Q: What does ωB97X-D3(BJ) give for the gas-phase ligand exchange Ru(acac)2(CO)2 + AlH3 → RuH(acac)(CO)2 + AlH2(acac) (acac: acetylacetonate)?
A: The reacting Ru-O bond length in reactant 1 is 2.05 Å, the Ru-O Mayer BO (reacting bond, reactant 1) is 0.96, the Hirshfeld stockholder charge of the first reactant's ruthenium atom is 0.45 e, the length of the reacting Al–H bond in the second reactant is 1.59 Å, the MBO(Al–H) for the reacting bond in the second reactant is 0.95 and the net atomic charge of Al in the second reactant from Hirshfeld analysis is 0.49 e.